{"compound": "M-phase (P21/c) HfO2 (-111) film with 5 layers of metal ions and vacuum on both sides", "system": "exchange of one O for 2 F on both faces, 4 per face per 44 Å² cell", "method": "r²SCAN+rVV10", "remark": "not checked against measurements", "change in ionisation energy from the bare film (from the bulk band edge, mean of both faces) [eV]": 2.39}